compound	symmetry	system	method	remark	result
TiNiCo₂Al₁₀	I4/mmm	-	PBEsol	doubtful: the cell and its end members may not have kept one structure	energy relative to the composition-weighted average of TiCoAl₅ and NiCoAl₅ in their P4/mmm forms 25.95 meV/atom
TiTaW	P3m1	(11-20) surface, 9.0 Å film	r2SCAN	-	calculated bandgap 0.0 eV
Ti₄Nb₃	P2₁/m	-	PBEsol	-	DOS near E_F (about ±0.4 eV) 1.591 states/eV per atom
MgSc₄Cu₅	P4/mmm	neutral V_Mg center, 40-atom cell, from the pure elements	PBEsol	doubtful	formation enthalpy 1.9 eV
(1 0 0) ThCuAsO surface	P4/nmm	3.9 Å film	N12-SX	doubtful: this k-mesh is coarse for a metal	electron affinity 3.3 eV
VCo2NiSi5	Imm2	-	SevenNet-0 (machine-learned potential)	-	atomic volume 13 Å3/atom
rocksalt SrO	Fm3̄m	Rh_Sr center, 1 in 27	r2SCAN+D3(BJ)-ATM	doubtful: a missing or small moment may come from starting with too little spin, or none	total spin moment per cell 1 μB; largest atomic spin magnetic moment 0.931 μB
Cs2TiF4Cl2	C2/m	(010) surface, 3.4 Å film	HSE06	-	calculated E_g (direct) 4.948 eV
V₅Sn	Cmmm	-	r2SCAN	-	atomic volume 14 Å3/atom
Sr₂PdZn₅	P2₁/m	Ni_Zn center (3-fold site), 1 in 20	HSE03	-	DOS near E_F (about ±0.4 eV) 0.428 states/eV per atom
Sr₂CaAu₂	P4/mbm	neutral V_Sr center, 40-atom cell, from the pure elements	r2SCAN+SOC	doubtful: it includes the strain energy of another functional's geometry	formation enthalpy 2.0 eV
(1 0 0) Sr₂Pt₂Al₃ surface	C2/m	14.6 Å film	optB88-vdW	doubtful: it includes the strain energy of another functional's geometry	surface formation energy 1.1 J/m2
GeSiO4	P-421m	neutral O vacancy (next to 1 Ge and 2 Si), 24-atom cell	MS2	-	calculated largest energy gap near the Fermi level 2.922 eV; calculated E_LUMO − E_HOMO 2.922 eV
(0 0 1) ZrTaO₄ surface	P2₁/c	5.3 Å film	r2SCAN	-	surface formation energy 1.3 J/m2
Pb₃Sn₂S₅	Immm	neutral V_Pb center (site 2 of 2), 30-atom cell, from the pure elements	PBEsol	-	formation enthalpy 1.5 eV
Y₂PtAs₂	-	thin (112̄0)-oriented layer, about 8 Å thick (on the ordered crystal's own axes), with Ni for the outermost Pt	r2SCAN	-	electron affinity 3.5 eV
(0 1 0) Ag₂CrGaF₈ surface	Cmmm	3.8 Å film	LDA	-	calculated bandgap 1.1 eV
FePd₂Ni₅	Pbam	-	HSE06	doubtful: the cells may be in different spin or electronic states, so their differences needn't come from the stated change	DOS near E_F (about ±0.4 eV) 0.331 states/eV per atom; near-E_F spin polarization -44.22 %
In₄Ga₃N₇	R3m	neutral V_N center (site 5 of 7), 42-atom cell, from the pure elements	PET-OMat-S (machine-learned potential)	-	formation enthalpy 0.8 eV
V2GaC	P63/mmc	-	MS1	-	DOS near E_F (about ±0.2 eV) 0.578 states/eV per atom
Ti₃Bi	I4/mcm	-	PBEsol	-	compression modulus 105 GPa
Y₄FeGa₁₂	Im3̄m	-	PBEsol	doubtful	DOS near E_F (about ±0.4 eV) 0.379 states/eV per atom; near-E_F spin polarization -24.12 %
La₆As₃TeSe₂	P1̄	neutral V_La center (next to 3 As, 1 Se and 2 Te), 36-atom cell	HSE06	-	DOS near E_F (about ±0.4 eV) 0.289 states/eV per atom
Hf3Co2Au3	P-62m	-	PBEsol	-	DOS near E_F (about ±0.4 eV) 0.650 states/eV per atom
(1 0 0) YNi₂Al₂ surface	I4/mmm	8.1 Å film	HSE06	-	DOS near E_F (about ±0.2 eV) 0.522 states/eV per atom
(0 1 0) Tl₂ZrSe₃ surface	P2₁/m	4.0 Å film	PBEsol	-	electron affinity 3.9 eV
K₂SiAs₂	Ibam	Al_Si center, 1 in 10	HSE06	doubtful: the k-mesh, or the interpolation on it, may be too coarse	substitution energy E_sub 0.0 eV
Fe4Ni	R-3m	-	r2SCAN+rVV10	doubtful: it includes the strain energy of another functional's geometry	heat of formation 0.1 eV atom⁻¹
PdNi₂S₄	I4₁/amd	Mn_Ni center, 1 in 8	PBEsol	-	length of lattice vector a 6.755 Å; c 9.531 Å; mean distance between the dopant and its 6 nearest neighbours 2.267 Å; change in cell volume per atom 0.266 %
NbWSe2Te2	Cm	-	HSE06	-	DOS near E_F (about ±0.4 eV) 0.461 states/eV per atom
Li₄SrBi₂	C2/m	-	PBEsol	-	median of the optical transition energies 2.868 eV
TiNb2Mo	Fm-3m	(110) surface, 9.1 Å film	r2SCAN+SOC	-	WF 4.5 eV